First-principles data

crystal & system & functional & remark & greatest depth of the Xe (below the host's highest atom, negative above it) [Å] & closest approach of the projectile to any F atom [Å] & closest approach of the projectile to any Si atom [Å] & greatest recoil energy of any of the slab's Si atoms [eV] & greatest recoil energy of any of the slab's F atoms [eV] \\
\hline
fluorine-terminated silicon (100) in the 2×1 reconstruction (one F at each end of every dimer) & one impact of a neutral 25 eV Xe atom, normal incidence, b = 1.31 Å and 0.63 Å to Si atoms at 2.5 Å and 3.9 Å below the top respectively, Ts = 0 K & r2SCAN molecular dynamics & one trajectory, not a mean & 3.51 & 2.38 & 2.26 & 1.48 & 1.10 \\